formula	symmetry	method	result
cubic ZnCo₇	Fm3̄m	DFT (r2SCAN)	Zn local moment -0.05 μB
monoclinic TiMgTlCl₆	Cc	r2SCAN+U+rVV10	Ti local moment 0.84 μB
rhombohedral Pu₃ThK₄S₈	R3̄m	r2SCAN+rVV10	Th local moment 0.05 μB; Pu local moment 4.94 μB
tetragonal IrFe₄MnSi₂	P4̄m2	DFT (r2SCAN)	Mn local moment 2.65 μB; Ir local moment 0.14 μB; Si local moment -0.08 μB